ScPt2Cd (P4/mmm) by PET-OMAD-S (machine-learned potential) → volume 17.0 A^3/atom
Ba3As2Sb (P-62m) by r2SCAN → volume 38.9 A^3/atom